{"compound": "BaLu₂O₄", "space_group": "Pnma", "method": "Boltzmann equation in r2SCAN", "r2SCAN BTE coherent share of κ_lat at room temperature [%]": 5.60, "κph anisotropy ratio (max/min, 300 K, r2SCAN-BTE)": 2.33, "minimum over directions of the lattice thermal conductivity κl at room temperature from r2SCAN Boltzmann transport [W m⁻¹ K⁻¹]": 4.69, "mean phonon Γ/ω at room temperature (r2SCAN BTE) [%]": 2.10, "κl,avg at room temperature (r²SCAN) [W m⁻¹ K⁻¹]": 7}
{"compound": "ordered Sr₀.₂Ca₀.₈O", "space_group": "C2/m", "method": "r²SCAN", "rigidity modulus [GPa]": 75, "elastic modulus [GPa]": 184}
{"compound": "KCaSiO₃(OH)", "space_group": "P2₁", "system": "gap: HSE06, wavelength: 589, thickness: 500", "method": "r2SCAN with spin-orbit coupling, by independent particles and with the shift to HSE06's gap, at 589 nm", "SOC-included sub-direct-gap refractive index at 589 nm": 1.63, "birefringence at 589 nm (if below the direct band gap, with SOC)": 0.017}
{"compound": "BiSc₃Te₂", "space_group": "P-3m1", "method": "r2SCAN+rVV10", "magnetization M [μB per atom]": 0.0}